compound, symmetry, system, method, remark, E_vac − E_CBM [eV], experiment
(11-20) Al2CS surface, R3m, 6.9 Å film, DFT (r2SCAN), -, 3.59, -
(100) VNbO4 surface, Imm2, 4.0 Å film, optB88-vdW, -, 4.01, -
(11-20) InGaAlN3 surface, P3m1, 9.8 Å film, DFT (PBEsol), -, 4.35, -
(010) In3P2As surface, Imm2, 6.4 Å film, DFT (PBE), -, 4.49, -
(010) CdSb-type zinc monoantimonide surface, -, 11.7 Å film, DFT (PBE), -, 4.03, -
Si2AsP, Cm, "ultrathin sheet, 2 layers", vdW-DF-cx, doubtful, 4.21, -
(11-20) CaMg2Bi2 surface, P-3m1, 9.6 Å film, DFT-LDA, -, 3.77, -
HfZrS2TeSe, -, ultrathin sheet, hybrid DFT (HSE06), -, 5.04, -
(010) Mg2ZnSi3N6 surface, Cm, 9.2 Å film, PW91, -, 3.45, -
(010) β-NaFeO2-type magnesium silicon nitride surface, -, 16.2 Å film, PBE0@PBE, -, 1.73, -
(110) c-boron nitride surface, -, 9.0 Å film, DFT (PBE), -, 4.35, "BN (cubic, F-43m): electron affinity -0.3 eV"
HfZrO4, P21/m, "(010) surface, 3.6 Å film", HSE06@PBE, -, 1.81, -
chromium silicon telluride (CrSiTe3), R-3, "ultrathin sheet, 2 layers", hybrid DFT (HSE06), "doubtful: the step to a band edge, which was taken from another method's bands, may not hold here", 4.29, -
(010) Ga3P2As surface, Imm2, 11.8 Å film, HSE06@PBE, -, 3.87, -
(101) BaSrCl4 surface, P4/mmm, 16.3 Å film, DFT (r2SCAN), -, 1.71, -
(010) AgGaSeTe surface, Cm, 7.9 Å film, r²SCAN+rVV10, -, 4.39, -
(010) TiGeO4 surface, Cmmm, 16.3 Å film, vdW-DF-cx, -, 6.63, -
(100) alpha-magnesium hydride surface, P42/mnm, 13.5 Å film, PBE+D3(BJ), -, 2.68, -
(110) cubic gallium antimonide surface, -, 8.8 Å film, DFT (PBE), -, 4.02, "electron affinity 4.06 eV (single crystal, (110) face, photoelectric threshold minus gap)"
(010) Pb2SSe surface, C2/m, 8.4 Å film, DFT (PBEsol), -, 3.41, -
half-Heusler ScNiSb, F-43m, "(110) surface, 14.9 Å film", DFT-LDA, -, 3.72, -
WMoS4, -, "neutral S vacancy defect (VS) (next to 2 Mo and 1 W) in a sheet, 36-atom cell", DFT (PBE), -, 4.69, -
(010) Ga4AlAs5 surface, Cm, 8.0 Å film, DFT-LDA, -, 4.31, -
Ga5P2As3, Imm2, "(100) surface, 5.9 Å film", PBEsol+D3, -, 4.91, -